With DFT-LDA, we obtain for the (110) surface of rock-salt ZrN (space group Fm-3m) (4.8 Å film) a surface formation energy of 3.18 J m-2.
With DFT (PBE), we obtain for the (100) surface of GaAlAs2 (space group Pmn21) (4.1 Å film) a surface formation energy of 0.48 J m-2.
Calculations on the (010) facet of Hf2TiN3 (space group Immm, orthorhombic) (slab thickness = 8.9 Å) with PET-MAD-S 1.6 (machine-learned potential) yield a surface formation energy of 1.40 J m-2.
With RPBE, we obtain for the (100) surface of ZrO2 (space group P42/nmc) (9.0 Å film) (remark: doubtful: it includes the strain energy of another functional's geometry) a surface formation energy of 1.21 J m-2. Experimentally, ZrO2 (tetragonal, P42/nmc) has a mean surface energy of 0.9 J/m² (nanostructure, surface enthalpy, nanocrystalline samples, area from XRD crystallite size, oxide melt solution calorimetry).